## Sn3SiGe4 (Cm), +3% uniaxial strain along [001]
r2SCAN results
min. optical phonon freq. at Γ (imag. as negative): 42.73 cm^-1

## In2AlP2As (P3m1), -3% biaxial strain in the (0001) plane
r2SCAN results
min. optical phonon freq. at Γ (imag. as negative): 49.74 cm^-1
average lattice thermal conductivity at room temperature: 36.37 W m-1 K-1
lattice thermal conductivity perpendicular to the c axis at room temperature: 38.56 W m-1 K-1
lattice thermal conductivity κ_L along c at room temperature: 31.98 W m-1 K-1
direction-averaged lattice contribution to the thermal conductivity at room temperature with every element isotopically pure: 36.47 W m-1 K-1